Relaxed structures from a DFT study of As on Al's site at the Al core of the 30° Shockley partial in AlAs (F-43m)

They can include metastable forms and reference structures, such as a clean host or a free molecule. Learned potentials proposed many of the starting structures, and made any amorphous part.

The defect in the dipole's cell (Al287As289), relaxed in r2SCAN:
576
Lattice="21.4726 -19.6914 0.9582 20.3661 19.6914 -0.876 0 0 16.0645" pbc="T T T"
As 12.51 9.428 -0.368
Al 14.846 10.242 -0.252
Al 28.768 10.219 -0.323
As 17.213 6.145 -0.197
As 24.179 6.126 -0.166
Al 26.49 6.94 -0.225
Al 19.539 6.953 -0.165
As 19.511 9.411 -0.184
As 26.461 9.397 -0.236
Al 21.832 10.222 -0.181
As 14.87 12.708 -0.233
As 21.834 12.681 -0.151
Al 17.207 13.515 -0.159
Al 24.148 13.495 -0.182
As 21.934 2.852 -0.075
Al 17.282 3.689 -0.127
Al 24.246 3.667 -0.097
As 17.275 15.976 -0.077
As 24.173 15.955 -0.109
Al 19.61 16.807 -0.054
Al 15.234 0.418 0.046
As 12.991 -0.463 0.128
As 19.741 -0.42 0.061
As 26.564 -0.443 0.096
Al 22.05 0.395 0.053
Al 19.888 -2.876 0.175
Al 26.87 -2.88 0.25
Al 13.011 -2.927 0.28
As 29.332 -6.955 0.399
As 31.666 -3.592 0.399
Al 10.741 -6.318 0.457
Al 31.656 -6.071 0.493
As 10.776 -3.905 0.465
As 8.4 -7.028 0.585
Al 6.105 -2.904 0.704
Al 34.023 -2.817 0.819
As 6.158 -0.43 0.845
Al 3.921 0.444 0.947
As 41.286 -0.421 1.046
Al 38.986 0.412 1.104
As 34.19 -0.37 1.186
As 4.244 2.887 1.198
Al 6.602 3.689 1.27
As 6.657 6.149 1.375
Al 34.537 3.745 1.456
As 34.581 6.192 1.494
As 32.237 2.986 1.617
Al 9.001 6.94 1.56
Al 29.963 6.953 1.618
Al 11.343 10.274 1.62
As 11.441 2.821 1.667
As 13.704 6.145 1.716
As 29.942 9.41 1.652
As 9.601 -0.62 1.752
Al 13.762 3.685 1.791
Al 27.71 3.673 1.845
As 27.657 6.133 1.774
Al 23.021 6.944 1.841
Al 16.036 6.961 1.796
As 16.018 9.422 1.768
As 22.989 9.402 1.823
Al 18.348 10.232 1.821
Al 25.304 10.213 1.78
As 25.298 12.67 1.808
As 18.45 2.862 1.905
As 25.402 2.855 1.923
Al 20.77 3.675 1.922
As 20.702 6.132 1.852
As 18.363 12.693 1.85
Al 20.687 13.509 1.866
As 20.744 15.97 1.946
Al 23.063 16.803 1.926
As 30.028 -0.433 1.985
As 16.296 -0.416 2.111
As 23.189 -0.43 2.089
Al 11.786 0.405 2.054
Al 18.6 0.408 2.071
Al 25.479 0.398 2.089
As 18.769 -16.817 2.186
Al 21.084 -15.985 2.154
As 21.146 -13.526 2.237
As 21.06 -3.699 2.194
Al 16.43 -2.874 2.215
Al 23.376 -2.883 2.205
Al 16.524 -12.695 2.292
Al 23.469 -12.707 2.251
As 16.524 -10.24 2.323
As 23.488 -10.248 2.283
Al 18.838 -9.425 2.281
Al 25.815 -9.432 2.331
As 18.81 -6.969 2.269
As 25.802 -6.974 2.308
Al 14.174 -6.174 2.345
Al 21.126 -6.154 2.257
As 14.133 -3.713 2.307
As 28.078 -3.694 2.296
Al 30.4 -2.829 2.341
Al 32.182 0.64 2.3
Al 11.889 -9.47 2.448
Al 28.13 -6.149 2.382
Al 9.564 -3.021 2.391
As 30.495 -10.275 2.478
As 11.875 -7.019 2.487
As 32.833 -6.94 2.527
Al 7.24 -6.216 2.604
Al 35.177 -6.152 2.727
As 7.255 -3.763 2.66
Al 7.509 0.414 2.731
As 35.235 -3.69 2.803
Al 37.591 -2.882 2.895
As 2.853 -0.424 2.962
Al 0.563 0.421 3.012
As 37.819 -0.427 3.085
Al 35.513 0.375 3.173
As 7.825 2.825 3.262
As 35.671 2.856 3.416
Al 33.428 6.99 3.523
Al 10.191 3.596 3.609
As 10.183 6.08 3.597
As 31.102 6.241 3.643
Al 31.134 3.808 3.655
Al 12.51 6.948 3.702
As 12.51 9.424 3.651
Al 28.782 10.221 3.678
As 14.938 2.86 3.84
As 28.878 2.854 3.845
As 17.207 6.138 3.82
As 24.187 6.135 3.85
Al 26.501 6.951 3.786
As 19.512 9.411 3.831
As 26.469 9.408 3.777
Al 14.846 10.24 3.766
Al 21.834 10.225 3.834
As 14.867 12.705 3.787
Al 24.164 13.506 3.832
As 21.938 2.858 3.943
Al 17.271 3.679 3.894
Al 24.248 3.677 3.92
Al 19.534 6.951 3.852
As 21.846 12.687 3.863
Al 17.202 13.514 3.86
As 17.262 15.974 3.944
As 24.221 15.971 3.903
Al 28.982 0.377 4.035
Al 19.594 16.805 3.964
As 19.77 -0.42 4.082
As 26.675 -0.422 4.098
Al 15.076 0.411 4.084
Al 22.065 0.403 4.085
As 22.233 -16.809 4.154
Al 17.606 -15.992 4.206
Al 24.562 -15.98 4.17
As 17.597 -3.698 4.22
As 24.563 -3.697 4.233
Al 19.903 -2.875 4.195
As 12.74 -0.43 4.192
As 17.67 -13.528 4.284
As 24.632 -13.52 4.261
Al 19.985 -12.704 4.252
Al 26.964 -12.704 4.331
As 19.998 -10.244 4.286
Al 15.37 -9.432 4.343
Al 22.319 -9.426 4.287
As 15.347 -6.979 4.338
As 22.299 -6.968 4.273
Al 17.655 -6.154 4.28
Al 24.624 -6.154 4.302
Al 12.952 -2.886 4.299
Al 26.887 -2.87 4.274
As 13.065 -10.26 4.429
As 26.996 -10.24 4.352
As 29.342 -6.943 4.413
As 31.7 -3.583 4.409
Al 29.331 -9.418 4.461
Al 10.686 -6.159 4.478
Al 31.671 -6.071 4.504
As 10.642 -3.666 4.495
As 8.395 -7.012 4.594
Al 6.178 -2.903 4.714
Al 34.084 -2.85 4.821
As 6.449 -0.437 4.809
Al 4.112 0.414 4.928
Al 32.283 0.648 4.892
As 41.23 -0.422 5.071
Al 38.936 0.417 5.128
As 34.44 -0.441 5.227
As 4.279 2.872 5.202
Al 6.623 3.681 5.267
Al 34.573 3.756 5.448
As 6.668 6.145 5.378
As 34.596 6.203 5.511
As 32.288 2.991 5.629
Al 9.007 6.943 5.569
Al 11.345 10.278 5.635
As 11.396 2.792 5.709
As 13.692 6.128 5.738
Al 29.947 7.008 5.669
As 29.935 9.451 5.683
Al 13.737 3.661 5.818
Al 27.712 3.681 5.838
As 27.656 6.142 5.789
Al 16.027 6.951 5.813
As 16.015 9.413 5.784
As 22.989 9.404 5.839
Al 18.346 10.227 5.836
Al 25.305 10.21 5.796
As 25.293 12.665 5.829
As 18.455 2.866 5.919
As 25.41 2.857 5.932
Al 20.772 3.68 5.937
As 20.703 6.137 5.868
Al 23.022 6.947 5.855
As 18.366 12.688 5.862
Al 20.69 13.508 5.877
As 20.751 15.969 5.95
Al 23.07 16.807 5.925
As 30.292 -0.352 6.032
As 16.31 -0.42 6.065
As 23.237 -0.42 6.104
Al 18.604 0.411 6.058
Al 25.544 0.401 6.094
As 18.758 -16.812 6.196
Al 21.075 -15.98 6.168
As 21.072 -3.69 6.216
Al 16.43 -2.876 6.215
Al 23.389 -2.874 6.225
As 21.145 -13.52 6.251
Al 16.535 -12.684 6.307
Al 23.467 -12.694 6.267
As 16.532 -10.23 6.344
As 23.493 -10.235 6.298
Al 18.845 -9.418 6.3
Al 25.822 -9.417 6.349
As 18.818 -6.961 6.291
As 25.819 -6.955 6.324
Al 14.18 -6.173 6.346
Al 21.135 -6.147 6.276
As 14.134 -3.716 6.285
As 28.122 -3.662 6.309
Al 30.452 -2.787 6.35
Al 11.654 0.391 6.274
Al 11.891 -9.459 6.435
As 11.879 -7.013 6.435
Al 28.15 -6.125 6.397
As 30.497 -10.27 6.492
As 32.834 -6.934 6.548
Al 7.237 -6.229 6.629
Al 9.535 -3.017 6.628
As 7.232 -3.78 6.714
Al 35.181 -6.155 6.752
As 35.237 -3.695 6.843
Al 37.59 -2.876 6.921
As 2.895 -0.417 6.901
Al 0.603 0.424 6.97
Al 7.372 0.441 6.955
As 37.807 -0.417 7.139
Al 35.515 0.444 7.243
As 9.541 -0.61 7.253
As 7.784 2.861 7.3
As 35.684 2.901 7.438
Al 33.428 7.008 7.532
Al 10.167 3.615 7.639
Al 31.121 3.76 7.632
As 10.174 6.094 7.615
As 31.115 6.21 7.651
Al 12.506 6.955 7.72
As 12.509 9.432 7.669
Al 28.767 10.228 7.707
As 17.212 6.148 7.836
Al 26.495 6.942 7.806
As 19.511 9.414 7.849
As 26.462 9.399 7.796
Al 14.848 10.237 7.784
As 14.876 12.7 7.806
Al 24.149 13.496 7.849
As 14.961 2.864 7.853
As 28.859 2.887 7.856
Al 17.28 3.693 7.906
Al 24.252 3.675 7.933
As 24.181 6.132 7.865
Al 19.538 6.956 7.868
Al 21.832 10.225 7.851
As 21.834 12.684 7.882
Al 17.211 13.512 7.873
As 24.172 15.956 7.924
Al 29.083 0.443 8.019
As 21.939 2.857 7.956
As 17.283 15.971 7.953
Al 19.618 16.806 7.976
As 19.748 -0.413 8.094
As 26.768 -0.403 8.093
Al 15.229 0.42 8.08
Al 22.059 0.401 8.086
As 22.249 -16.807 8.153
Al 17.627 -15.978 8.225
Al 24.576 -15.979 8.171
As 17.583 -3.688 8.236
As 24.588 -3.682 8.247
Al 19.894 -2.869 8.208
As 12.988 -0.461 8.161
As 17.681 -13.517 8.3
As 24.638 -13.519 8.267
Al 19.995 -12.696 8.269
Al 26.972 -12.71 8.34
As 20.009 -10.237 8.302
Al 22.329 -9.418 8.305
As 22.313 -6.959 8.289
Al 17.647 -6.146 8.296
Al 24.638 -6.141 8.318
Al 13.01 -2.925 8.312
Al 26.916 -2.856 8.288
As 13.048 -10.23 8.445
As 27 -10.242 8.366
Al 15.363 -9.422 8.359
As 15.334 -6.965 8.357
As 29.342 -6.939 8.432
As 31.691 -3.579 8.436
Al 29.332 -9.416 8.477
Al 10.741 -6.314 8.49
Al 31.67 -6.066 8.526
As 10.776 -3.902 8.498
As 8.4 -7.021 8.617
Al 6.105 -2.905 8.735
Al 34.06 -2.832 8.842
As 6.157 -0.431 8.877
Al 3.92 0.445 8.979
As 41.334 -0.426 9.065
Al 39.05 0.417 9.104
As 34.289 -0.383 9.202
As 4.244 2.889 9.229
Al 6.602 3.691 9.301
As 6.658 6.152 9.406
Al 34.577 3.776 9.47
As 34.598 6.217 9.519
As 32.263 3.053 9.633
Al 9.002 6.945 9.592
As 11.439 2.822 9.701
As 13.704 6.146 9.749
Al 29.95 7.002 9.673
As 29.937 9.447 9.698
Al 11.343 10.285 9.655
As 9.598 -0.618 9.786
Al 13.76 3.687 9.825
As 27.659 6.14 9.808
Al 16.036 6.962 9.831
As 16.019 9.422 9.805
Al 25.305 10.214 9.813
As 25.297 12.671 9.841
As 18.45 2.864 9.935
As 25.415 2.858 9.945
Al 27.719 3.679 9.885
As 20.702 6.135 9.884
Al 23.021 6.947 9.873
As 22.99 9.405 9.856
Al 18.348 10.233 9.855
As 18.364 12.694 9.886
Al 20.688 13.511 9.901
Al 20.77 3.678 9.95
As 20.743 15.971 9.982
Al 23.063 16.804 9.96
As 16.296 -0.414 10.141
As 23.247 -0.419 10.091
As 30.175 -0.365 10.097
Al 11.783 0.406 10.088
Al 18.598 0.411 10.099
Al 25.557 0.401 10.075
As 18.796 -16.811 10.199
Al 21.103 -15.978 10.177
As 21.075 -3.688 10.222
Al 16.431 -2.871 10.246
Al 23.393 -2.873 10.234
As 21.157 -13.518 10.266
Al 16.542 -12.679 10.32
Al 23.478 -12.698 10.281
As 23.498 -10.237 10.315
Al 18.848 -9.415 10.312
As 18.82 -6.959 10.3
As 25.819 -6.956 10.341
Al 21.137 -6.144 10.287
As 14.134 -3.708 10.34
As 28.116 -3.661 10.336
Al 32.364 0.723 10.274
As 16.534 -10.227 10.353
Al 25.825 -9.418 10.364
Al 14.176 -6.168 10.378
Al 28.149 -6.124 10.418
Al 9.563 -3.02 10.425
Al 30.446 -2.795 10.392
As 30.496 -10.268 10.51
Al 11.892 -9.457 10.486
As 11.877 -7.009 10.522
As 32.832 -6.923 10.571
Al 7.24 -6.214 10.639
As 7.254 -3.762 10.694
Al 35.181 -6.15 10.761
As 35.244 -3.687 10.842
Al 7.505 0.415 10.765
Al 37.605 -2.881 10.924
As 2.857 -0.423 10.998
Al 0.569 0.423 11.05
As 37.918 -0.433 11.083
Al 35.65 0.416 11.124
As 7.822 2.826 11.295
As 35.73 2.877 11.413
Al 10.189 3.597 11.642
Al 31.113 3.828 11.648
As 10.182 6.082 11.629
Al 33.438 6.991 11.552
As 31.105 6.255 11.679
Al 12.509 6.951 11.735
As 12.51 9.428 11.683
Al 28.778 10.231 11.726
Al 26.497 6.953 11.82
As 26.467 9.41 11.811
Al 14.844 10.244 11.801
As 14.865 12.711 11.824
As 14.939 2.86 11.872
As 28.876 2.854 11.888
Al 17.271 3.679 11.925
Al 24.248 3.674 11.945
As 17.208 6.137 11.853
As 24.185 6.133 11.879
Al 19.535 6.951 11.885
As 19.512 9.411 11.865
Al 21.835 10.226 11.868
As 21.846 12.688 11.897
Al 17.201 13.516 11.895
Al 24.163 13.506 11.866
As 24.22 15.972 11.938
As 21.939 2.857 11.966
As 17.259 15.978 11.982
Al 19.592 16.807 12.001
As 19.781 -0.42 12.098
As 26.677 -0.417 12.112
Al 15.077 0.411 12.116
Al 22.08 0.401 12.085
Al 28.989 0.372 12.149
As 22.234 -16.807 12.187
Al 17.655 -15.975 12.221
Al 24.563 -15.979 12.203
As 17.599 -3.697 12.249
Al 19.906 -2.875 12.221
As 12.741 -0.43 12.224
As 17.687 -13.515 12.311
As 24.634 -13.519 12.293
Al 19.999 -12.695 12.282
As 20.005 -10.237 12.317
Al 22.325 -9.421 12.319
As 22.302 -6.964 12.304
Al 17.657 -6.153 12.31
Al 24.627 -6.15 12.335
As 24.57 -3.694 12.263
Al 12.953 -2.885 12.333
Al 26.894 -2.863 12.315
Al 26.966 -12.701 12.362
As 26.998 -10.237 12.384
Al 15.373 -9.43 12.374
As 15.349 -6.977 12.37
As 13.068 -10.259 12.462
Al 29.333 -9.411 12.494
As 29.344 -6.934 12.451
Al 10.686 -6.157 12.515
Al 31.668 -6.042 12.549
As 10.642 -3.665 12.529
As 31.68 -3.541 12.484
As 8.393 -7.005 12.634
Al 6.177 -2.903 12.748
Al 34.072 -2.835 12.843
As 6.445 -0.436 12.844
As 32.453 0.613 12.807
Al 4.106 0.414 12.968
As 41.231 -0.421 13.112
As 34.634 -0.41 13.158
Al 38.938 0.42 13.169
As 4.274 2.871 13.238
Al 6.62 3.68 13.301
Al 34.642 3.747 13.448
As 6.666 6.144 13.41
As 34.604 6.192 13.537
As 32.351 2.971 13.559
Al 9.005 6.944 13.6
As 11.396 2.792 13.741
Al 29.945 6.988 13.714
As 29.936 9.436 13.721
Al 11.343 10.282 13.667
Al 13.738 3.66 13.85
As 13.692 6.127 13.769
As 27.648 6.141 13.822
Al 16.028 6.951 13.845
As 16.015 9.414 13.817
Al 25.303 10.209 13.83
As 18.456 2.862 13.949
Al 27.699 3.68 13.88
As 20.704 6.132 13.899
Al 23.022 6.943 13.887
As 22.988 9.4 13.872
Al 18.346 10.228 13.869
As 18.365 12.689 13.897
As 25.292 12.664 13.863
Al 20.689 13.509 13.912
As 25.397 2.852 13.959
Al 20.774 3.675 13.965
As 20.748 15.97 13.986
Al 23.068 16.808 13.96
As 16.316 -0.423 14.093
As 23.204 -0.429 14.118
Al 18.613 0.407 14.082
Al 25.502 0.392 14.102
As 18.759 -16.81 14.233
Al 21.077 -15.984 14.205
As 21.063 -3.696 14.245
Al 16.431 -2.879 14.245
As 30.093 -0.361 14.199
As 21.143 -13.524 14.286
Al 16.543 -12.688 14.337
Al 23.464 -12.702 14.3
As 23.485 -10.245 14.331
Al 18.844 -9.421 14.332
As 18.813 -6.965 14.322
Al 21.129 -6.152 14.307
As 14.134 -3.719 14.317
As 28.086 -3.699 14.349
Al 23.379 -2.882 14.252
Al 11.656 0.391 14.306
As 16.531 -10.235 14.375
Al 25.813 -9.432 14.382
As 25.799 -6.977 14.357
Al 14.179 -6.177 14.378
Al 28.124 -6.148 14.434
Al 30.374 -2.738 14.421
As 30.496 -10.27 14.523
Al 11.889 -9.469 14.47
As 11.878 -7.02 14.468
As 32.83 -6.929 14.58
Al 7.235 -6.227 14.667
As 7.232 -3.779 14.749
Al 9.536 -3.017 14.661
Al 35.17 -6.137 14.782
As 35.217 -3.667 14.878
As 2.882 -0.416 14.942
Al 37.577 -2.872 14.957
Al 0.585 0.421 15.02
Al 7.374 0.44 14.988
As 37.771 -0.412 15.175
As 9.543 -0.61 15.285
Al 35.476 0.461 15.323
As 7.785 2.861 15.332
As 35.675 2.908 15.483
As 10.174 6.094 15.647
Al 33.415 6.967 15.563
Al 10.167 3.615 15.671
Al 31.107 3.608 15.653
As 31.12 6.099 15.655
Al 12.506 6.953 15.75
As 28.811 2.834 15.889
As 14.963 2.861 15.885
Al 28.837 0.364 16.055
As 22.239 -16.81 16.196
Al 24.569 -15.983 16.208
Al 17.624 -15.984 16.265
As 17.674 -13.524 16.336
As 24.633 -13.525 16.301
Al 19.988 -12.704 16.303
As 19.999 -10.246 16.335
Al 22.318 -9.431 16.337
As 22.294 -6.975 16.322
Al 17.64 -6.155 16.328
As 17.577 -3.696 16.269
As 24.551 -3.71 16.281
Al 26.968 -12.717 16.373
As 26.994 -10.251 16.399
Al 15.354 -9.439 16.391
As 15.328 -6.979 16.389
Al 24.617 -6.162 16.35
As 13.04 -10.262 16.475
Al 29.327 -9.426 16.51
